Calculations on NaSr3FeO6 (space group R-3c) with r²SCAN+U yield an average atomic basin volume of sodium from Bader analysis of 7.8 Å3, an average atomic basin volume of strontium from Bader analysis of 16.3 Å3, an average atomic basin volume of iron from Bader analysis of 6.4 Å3 and an average atomic basin volume of oxygen from Bader analysis of 14.2 Å3.

With r²SCAN+rVV10, we obtain for monoclinic Tl5Ag3(P2S6)2 (space group #15) an average atomic basin volume of thallium from Bader analysis of 29.7 Å3, an average atomic basin volume of silver from Bader analysis of 20.4 Å3, an average atomic basin volume of phosphorus from Bader analysis of 11.0 Å3 and an average atomic basin volume of sulfur from Bader analysis of 26.6 Å3.

Calculations on monoclinic SrNi2Bi2 (space group #11) with r²SCAN yield an average atomic basin volume of strontium from Bader analysis of 19.5 Å3, an average atomic basin volume of nickel from Bader analysis of 17.4 Å3 and an average atomic basin volume of bismuth from Bader analysis of 29.4 Å3.

With r²SCAN, we obtain for tetragonal TiNbPdCu (space group #99) an average atomic basin volume of titanium from Bader analysis of 10.5 Å3, an average atomic basin volume of niobium from Bader analysis of 18.2 Å3, an average atomic basin volume of palladium from Bader analysis of 18.7 Å3 and an average atomic basin volume of copper from Bader analysis of 13.7 Å3.

Calculations on orthorhombic Hf2ZrNiCu2Ga3 (space group #38) with r²SCAN yield an average atomic basin volume of hafnium from Bader analysis of 14.5 Å3, an average atomic basin volume of zirconium from Bader analysis of 14.3 Å3, an average atomic basin volume of nickel from Bader analysis of 15.1 Å3, an average atomic basin volume of copper from Bader analysis of 17.1 Å3 and an average atomic basin volume of gallium from Bader analysis of 16.2 Å3.

Calculations on cubic CaRh2Sn (space group #225) with r²SCAN yield an average atomic basin volume of calcium from Bader analysis of 11.0 Å3, an average atomic basin volume of rhodium from Bader analysis of 20.1 Å3 and an average atomic basin volume of tin from Bader analysis of 18.6 Å3.

With r²SCAN+rVV10, we obtain for monoclinic Cs4PbO3 (space group #4) an average atomic basin volume of cesium from Bader analysis of 35.5 Å3, an average atomic basin volume of lead from Bader analysis of 30.5 Å3 and an average atomic basin volume of oxygen from Bader analysis of 18.5 Å3.

Calculations on Sm4Mo4O11 (space group Pbam) with r²SCAN+U yield an average atomic basin volume of samarium from Bader analysis of 15.5 Å3, an average atomic basin volume of molybdenum from Bader analysis of 12.3 Å3 and an average atomic basin volume of oxygen from Bader analysis of 13.1 Å3.

With r²SCAN+U, we obtain for monoclinic Cs2GaNpBr6 (space group #12) an average atomic basin volume of cesium from Bader analysis of 43.4 Å3, an average atomic basin volume of gallium from Bader analysis of 23.5 Å3, an average atomic basin volume of neptunium from Bader analysis of 22.0 Å3 and an average atomic basin volume of bromine from Bader analysis of 44.4 Å3.

Calculations on orthorhombic MgNi2O4 (space group #59) with r²SCAN+U yield an average atomic basin volume of magnesium from Bader analysis of 5.1 Å3, an average atomic basin volume of nickel from Bader analysis of 7.4 Å3 and an average atomic basin volume of oxygen from Bader analysis of 12.5 Å3.

With r²SCAN, we obtain for rhombohedral MgPt3(SO4)6 (space group #146) an average atomic basin volume of magnesium from Bader analysis of 4.9 Å3, an average atomic basin volume of platinum from Bader analysis of 14.0 Å3, an average atomic basin volume of sulfur from Bader analysis of 3.6 Å3 and an average atomic basin volume of oxygen from Bader analysis of 14.7 Å3.

With r²SCAN, we obtain for Pt2Au3Zn4 (space group C2/m) an average atomic basin volume of platinum from Bader analysis of 19.0 Å3, an average atomic basin volume of gold from Bader analysis of 18.5 Å3 and an average atomic basin volume of zinc from Bader analysis of 10.8 Å3.

With r²SCAN, we obtain for tetragonal Co4InGe6 (space group #121) an average atomic basin volume of cobalt from Bader analysis of 12.3 Å3, an average atomic basin volume of indium from Bader analysis of 17.1 Å3 and an average atomic basin volume of germanium from Bader analysis of 16.3 Å3.

Calculations on monoclinic Ca3Ag4Sn7 (space group #12) with r²SCAN yield an average atomic basin volume of calcium from Bader analysis of 15.6 Å3, an average atomic basin volume of silver from Bader analysis of 24.7 Å3 and an average atomic basin volume of tin from Bader analysis of 29.0 Å3.

With r²SCAN, we obtain for cubic AgMnCr4S8 (space group #216) an average atomic basin volume of silver from Bader analysis of 20.5 Å3, an average atomic basin volume of manganese from Bader analysis of 13.8 Å3, an average atomic basin volume of chromium from Bader analysis of 9.8 Å3 and an average atomic basin volume of sulfur from Bader analysis of 23.3 Å3.

With r²SCAN+U+rVV10, we obtain for tolbachite (CuCl2) (space group C2/m) an average atomic basin volume of copper from Bader analysis of 10.9 Å3 and an average atomic basin volume of chlorine from Bader analysis of 26.2 Å3.

With r²SCAN, we obtain for orthorhombic TaAl (space group #65) an average atomic basin volume of tantalum from Bader analysis of 19.9 Å3 and an average atomic basin volume of aluminum from Bader analysis of 13.2 Å3.

Calculations on orthorhombic Ba3Ni3Ga8 (space group #71) with r²SCAN yield an average atomic basin volume of barium from Bader analysis of 26.6 Å3, an average atomic basin volume of nickel from Bader analysis of 17.4 Å3 and an average atomic basin volume of gallium from Bader analysis of 20.8 Å3.

Calculations on trigonal BaAlOsO6 (space group #149) with r²SCAN yield an average atomic basin volume of barium from Bader analysis of 25.4 Å3, an average atomic basin volume of aluminum from Bader analysis of 3.2 Å3, an average atomic basin volume of osmium from Bader analysis of 9.6 Å3 and an average atomic basin volume of oxygen from Bader analysis of 14.9 Å3.

Calculations on In5Ga2Bi2 (space group Cmce) with r²SCAN+rVV10 yield an average atomic basin volume of indium from Bader analysis of 24.8 Å3, an average atomic basin volume of gallium from Bader analysis of 20.9 Å3 and an average atomic basin volume of bismuth from Bader analysis of 34.0 Å3.

Calculations on YVSb3 (space group Pbcm) with r²SCAN yield an average atomic basin volume of yttrium from Bader analysis of 16.6 Å3, an average atomic basin volume of vanadium from Bader analysis of 12.7 Å3 and an average atomic basin volume of antimony from Bader analysis of 30.7 Å3.

With r²SCAN+rVV10, we obtain for orthorhombic AlHS (space group #58) an average atomic basin volume of aluminum from Bader analysis of 5.5 Å3, an average atomic basin volume of hydrogen from Bader analysis of 13.4 Å3 and an average atomic basin volume of sulfur from Bader analysis of 32.1 Å3.

With r²SCAN, we obtain for tetragonal Ti4NiAg (space group #123) an average atomic basin volume of titanium from Bader analysis of 13.8 Å3, an average atomic basin volume of nickel from Bader analysis of 17.7 Å3 and an average atomic basin volume of silver from Bader analysis of 22.0 Å3.

With r²SCAN, we obtain for LiLa2Rh4As3 (space group P-4m2) an average atomic basin volume of lithium from Bader analysis of 3.2 Å3, an average atomic basin volume of lanthanum from Bader analysis of 20.7 Å3, an average atomic basin volume of rhodium from Bader analysis of 20.1 Å3 and an average atomic basin volume of arsenic from Bader analysis of 18.6 Å3.

With r²SCAN, we obtain for orthorhombic Ta6Nb5Al (space group #71) an average atomic basin volume of tantalum from Bader analysis of 18.7 Å3, an average atomic basin volume of niobium from Bader analysis of 17.3 Å3 and an average atomic basin volume of aluminum from Bader analysis of 15.0 Å3.

Calculations on orthorhombic SrNi2Ga2 (space group #70) with r²SCAN yield an average atomic basin volume of strontium from Bader analysis of 18.9 Å3, an average atomic basin volume of nickel from Bader analysis of 17.4 Å3 and an average atomic basin volume of gallium from Bader analysis of 19.8 Å3.

With r²SCAN, we obtain for La12Fe5C15 (space group P-62m) an average atomic basin volume of lanthanum from Bader analysis of 21.9 Å3, an average atomic basin volume of iron from Bader analysis of 14.9 Å3 and an average atomic basin volume of carbon from Bader analysis of 15.0 Å3.

With r²SCAN, we obtain for rhombohedral SrLa2Rh9 (space group #166) an average atomic basin volume of strontium from Bader analysis of 16.4 Å3, an average atomic basin volume of lanthanum from Bader analysis of 19.9 Å3 and an average atomic basin volume of rhodium from Bader analysis of 17.9 Å3.

Calculations on hexagonal CaAg2Ga3 (space group #191) with r²SCAN yield an average atomic basin volume of calcium from Bader analysis of 14.6 Å3, an average atomic basin volume of silver from Bader analysis of 20.5 Å3 and an average atomic basin volume of gallium from Bader analysis of 19.7 Å3.

Calculations on Y3Pt3Zn (space group Cmcm) with r²SCAN yield an average atomic basin volume of yttrium from Bader analysis of 15.5 Å3, an average atomic basin volume of platinum from Bader analysis of 28.6 Å3 and an average atomic basin volume of zinc from Bader analysis of 16.1 Å3.

Calculations on KCeSe4 (space group P4/nbm) with r²SCAN+rVV10 yield an average atomic basin volume of potassium from Bader analysis of 21.6 Å3, an average atomic basin volume of cerium from Bader analysis of 20.3 Å3 and an average atomic basin volume of selenium from Bader analysis of 31.4 Å3.

Calculations on orthorhombic Cs2PdH2 (space group #58) with r²SCAN+rVV10 yield an average atomic basin volume of cesium from Bader analysis of 40.6 Å3, an average atomic basin volume of palladium from Bader analysis of 36.8 Å3 and an average atomic basin volume of hydrogen from Bader analysis of 12.1 Å3.